Calculated properties

Sn6TeS2Se3 [#8]
functional: PET-OMAD-S (machine-learned potential)
formation enthalpy: -0.4 eV atom⁻¹

CrMoC2 [#123]
functional: DFT (PBEsol)
stiffness matrix element C12: 245.5 GPa
stiffness matrix element C13: 134.7 GPa
stiffness matrix element C33: 717.4 GPa
stiffness matrix element C44: 116.2 GPa
largest single-site spin moment (m_max): 1.749 Bohr magnetons

HfTi3Si2Ge2 [#6], pressurized to 6 GPa
functional: DFT (PBEsol)
V/N: 15 Å³/atom

SnGe3 [#164], biaxially strained by -0.8% in the (0001) plane
functional: hybrid DFT (HSE06)
remark: doubtful: the step to a band edge, which was taken from another method's bands, may not hold here
theoretical band gap E_g: 0.0 eV